Compound  Symmetry  Theory  Electronic permittivity  Ionic permittivity  Refractive index  Birefringence  Reflectance below the gap  Electronic polarisability [Å³ per formula unit]
ZnS2  Pa-3  r²SCAN  7.52  8.89  2.74  0.000  0.217  8.61